Computed values

Calculations on the reaction Cu(CH3CH(CH3)NC(CH2)NCH(CH3)CH3)* → Cu* + CH3CH(CH3)NC(CH2)NCH(CH3)CH3* on Al/Cu-terminated η2-CuAl(001) (axes b < c < a) with optB88-vdW//rev-vdW-DF2 (remark: the same calculation in rev-vdW-DF2 missed its lab check) yield an activation energy from the adsorbed reactant of 0.91 eV.
Calculations on atomic H adsorbate on Si-terminated CoSi2(111) with a preadsorbed H density of 10.8 per nm² (1.12 nm² of surface per periodic cell) with rev-vdW-DF2 (remark: this method missed its lab check on clean surfaces) yield an E_f [reference species: H2(g)] of -0.29 eV and a change in adsorption energy relative to the clean surface (positive = weaker binding) of 0.07 eV.
Calculations on the aqueous half-reaction [TeOF4(OH)]⁻ + 2 H⁺ + 2 e⁻ ⇌ [TeF4(OH)]⁻ + H2O with ωB97M-V/C-PCM//B3LYP-D4 with no outer waters (remark: the same calculation in ωB97M-V/SMD missed its lab check) yield an E° vs SHE of 1.26 V.
Calculations on NiCl2 adsorbed on Si-terminated NiSi2(111) precovered with 7.8 H per nm² (1.15 nm² cell) with optB88-vdW//rev-vdW-DF2 (remark: the same calculation in rev-vdW-DF2 missed its lab check on clean surfaces; the layer rearranges into a higher form than its reference, and a lower one may exist; it may split as it lands) yield an adsorbate binding energy (negative = attractive) of -2.44 eV and a change in adsorption energy relative to the clean surface (positive = weaker binding) of 0.74 eV.